{"formula": "Zn and Hf co-doped wurtzite AlN (16.7% and 16.7% of cation sites, respectively)", "case": "(0001) film at +3% biaxial strain, one quasi-random Al32Zn8Hf8N48 cell, single domain", "xc": "r²SCAN+rVV10", "remark": "not checked against measurements", "elastic constant C11 [GPa]": 288, "elastic constant C12 [GPa]": 117, "elastic constant C13 [GPa]": 118, "elastic constant C33 [GPa]": 198, "elastic constant C44 [GPa]": 110}
{"formula": "Ca and Nb co-doped wurtzite GaN (4.17% and 2.08% of cation sites, respectively)", "case": "stress-free, one quasi-random Ga45Ca2NbN48 cell, single domain", "xc": "r²SCAN+rVV10", "remark": "not checked against measurements", "elastic constant C11 [GPa]": 334, "elastic constant C12 [GPa]": 134, "elastic constant C13 [GPa]": 104, "elastic constant C33 [GPa]": 355, "elastic constant C44 [GPa]": 88}
{"formula": "Sc-doped wurtzite AlN with Sc on 16.7% of cation sites", "case": "(0001) film at +2% biaxial strain, one quasi-random Al40Sc8N48 cell, single domain", "xc": "DFT-LDA", "remark": "not checked against measurements", "elastic constant C11 [GPa]": 323, "elastic constant C12 [GPa]": 134, "elastic constant C13 [GPa]": 128, "elastic constant C33 [GPa]": 211, "elastic constant C44 [GPa]": 118}
{"formula": "w-ZnO:Mg with Mg at 25% of cation sites, located in every other (0001) cation plane", "case": "stress-free, Zn36Mg12O48 cell, single domain", "xc": "r2SCAN meta-GGA", "remark": "not checked against measurements", "elastic constant C11 [GPa]": 208, "elastic constant C12 [GPa]": 122, "elastic constant C13 [GPa]": 107, "elastic constant C33 [GPa]": 203, "elastic constant C44 [GPa]": 42}
{"formula": "polar orthorhombic (Pca21) HfO2 with La on 6.25% of the cation sites, Sc on 6.25% of the cation sites and compensating vacancies on 3.12% of the O sites", "case": "stress-free, one quasi-random Hf28La2Sc2O62 cell, single domain, axis 1 the long one and 3 along the polarization as counted from fluorite", "xc": "r2SCAN meta-GGA", "remark": "not checked against measurements", "elastic constant C11 [GPa]": 336, "elastic constant C22 [GPa]": 358, "elastic constant C33 [GPa]": 367, "elastic constant C23 [GPa]": 117, "elastic constant C13 [GPa]": 99, "elastic constant C12 [GPa]": 127}
{"formula": "ZrO₂:Sr (Pca2₁, 6.25% cation-site substitution, 3.12% of O sites vacant for charge balance)", "case": "(001) film at 0% biaxial strain, one quasi-random Zr30Sr2O62 cell, single domain, axis 1 the long one and 3 along the polarization as counted from fluorite", "xc": "r²SCAN+rVV10", "remark": "not checked against measurements", "elastic constant C11 [GPa]": 339, "elastic constant C22 [GPa]": 334, "elastic constant C33 [GPa]": 340, "elastic constant C23 [GPa]": 111, "elastic constant C13 [GPa]": 107, "elastic constant C12 [GPa]": 133}
{"formula": "ZrO₂:Pb (Pca2₁, 6.25% cation-site substitution, 3.12% of O sites vacant for charge balance)", "case": "stress-free, one quasi-random Zr30Pb2O62 cell, single domain, axis 1 the long one and 3 along the polarization as counted from fluorite", "xc": "r2SCAN meta-GGA", "remark": "not checked against measurements", "elastic constant C11 [GPa]": 315, "elastic constant C22 [GPa]": 329, "elastic constant C33 [GPa]": 330, "elastic constant C23 [GPa]": 109, "elastic constant C13 [GPa]": 89, "elastic constant C12 [GPa]": 112}
{"formula": "Zn and Zr co-doped wurtzite Al₀.₇₅Sc₀.₂₅N (2.08% and 2.08% of cation sites, respectively)", "case": "stress-free, one quasi-random Al34Sc12ZrZnN48 cell, single domain", "xc": "r²SCAN+rVV10", "remark": "not checked against measurements", "elastic constant C11 [GPa]": 323, "elastic constant C12 [GPa]": 148, "elastic constant C13 [GPa]": 130, "elastic constant C33 [GPa]": 246, "elastic constant C44 [GPa]": 102}
{"formula": "Be and Sn co-doped wurtzite GaN (12.5% and 12.5% of cation sites, respectively)", "case": "stress-free, one quasi-random Ga36Be6Sn6N48 cell, single domain", "xc": "DFT-LDA", "remark": "not checked against measurements", "elastic constant C11 [GPa]": 344, "elastic constant C12 [GPa]": 129, "elastic constant C13 [GPa]": 99, "elastic constant C33 [GPa]": 370, "elastic constant C44 [GPa]": 90}
{"formula": "ZnO in the B4 (wurtzite) structure", "case": "(0001) film at 0% biaxial strain, single domain", "xc": "DFT-LDA", "remark": "not checked against measurements", "elastic constant C11 [GPa]": 221, "elastic constant C12 [GPa]": 139, "elastic constant C13 [GPa]": 124, "elastic constant C33 [GPa]": 239, "elastic constant C44 [GPa]": 38}
{"formula": "Hf₀.₂₅Zr₀.₇₅O₂ (Pca2₁) doped with Ce at 6.25% of the cation sublattice", "case": "stress-free, one quasi-random Zr23Hf7Ce2O64 cell, single domain, axis 1 the long one and 3 along the polarization as counted from fluorite", "xc": "HSE06 hybrid DFT", "remark": "not checked against measurements", "elastic constant C11 [GPa]": 345, "elastic constant C22 [GPa]": 401, "elastic constant C33 [GPa]": 395, "elastic constant C23 [GPa]": 133, "elastic constant C13 [GPa]": 103, "elastic constant C12 [GPa]": 136}
{"formula": "ZrO₂:In (Pca2₁, 6.25% cation-site substitution, 1.56% of O sites vacant for charge balance)", "case": "(111) film at -2% biaxial strain, one quasi-random Zr30In2O63 cell, single domain, axis 1 the long one and 3 along the polarization as counted from fluorite", "xc": "r2SCAN meta-GGA", "remark": "not checked against measurements", "elastic constant C11 [GPa]": 382, "elastic constant C22 [GPa]": 391, "elastic constant C33 [GPa]": 390, "elastic constant C23 [GPa]": 137, "elastic constant C13 [GPa]": 126, "elastic constant C12 [GPa]": 161}